DFT results

Task: estimate the r2SCAN result for the (010) surface plane of IrTiO4 (space group Cmmm, No. 65) (thickness t = 9.7 Å).
Answer: surface energy 1.09 J/m2

Task: estimate the PBE result for the (010) surface plane of AlBa2Sb (space group Amm2, No. 38) (thickness t = 5.2 Å).
Answer: surface energy 0.57 J/m2

Task: estimate the optB88-vdW result for the (100) surface plane of PdPtSi (space group C2/m, No. 12) (thickness t = 9.8 Å) (remark: doubtful: it includes the strain energy of another functional's geometry).
Answer: surface energy 1.41 J/m2

Q: What does MACE-MPA-0 (machine-learned potential) give for the (100) surface plane of Ir2MoZrSi2 (space group Pmn2_1, No. 31) (thickness t = 5.7 Å)?
A: The surface energy is 2.49 J/m2.

Task: estimate the r2SCAN result for the (10-10) surface plane of Ti2ZrN3 (space group P-3m1, No. 164) (thickness t = 10.6 Å).
Answer: surface energy 2.65 J/m2

Task: estimate the PBE result for the (100) surface plane of NiPtGeSi (space group Pmn2_1, No. 31) (thickness t = 5.4 Å).
Answer: surface energy 1.38 J/m2

Task: estimate the r2SCAN+D4 result for the (11-20) surface of wurtzite MgO (space group P63mc) (16.5 Å film).
Answer: surface energy 1.63 J/m2
When MgO (Fm-3m) is measured, the mean surface energy is 1 J/m² (298 K, in vacuum).

Q: What does PBEsol give for the (11-20) surface of 15R-ZnS (space group R3m) (7.6 Å film)?
A: The surface energy is 0.50 J/m2.